DFT results

compound & system & method & remark & result \\
\hline
perovskite-type AgTaO₃ & stress-free R3̄c crystal, a ≤ b ≤ c along the pseudocubic cell edges & LDA & the same calculation in r2SCAN+rVV10 missed its lab check; the soft mode is very sensitive to the pseudopotentials & relative contribution of the soft mode to the lattice dielectric constant along a 0.44; relative weight of the soft mode in the phonon part of the permittivity (E ∥ b) 0.44 \\
(Mg, Nb) co-doped SrHfO₃ perovskite (1 Mg and 2 Nb on Hf sites per 8 f.u.) & lowest-energy configuration found, zero stress, space group P1̄, pseudocubic axes with a ≤ b ≤ c & r²SCAN+rVV10 & this method missed its lab check & relative contribution of the soft mode to the lattice dielectric constant along a 0.19 \\
anatase-type TiO₂ with Ti-site co-doping by 2 Y and 1 W per 8 formula units & most stable configuration found, fully relaxed cell, P1 symmetry, ideal anatase axes with a ≤ b & LDA & the same calculation in r2SCAN+rVV10 missed its lab check; the anatase cell is partly reconstructed; the cell is polar, so this may be a frozen ferroelectric's response & relative contribution of the soft mode to the lattice dielectric constant along a 0.12 \\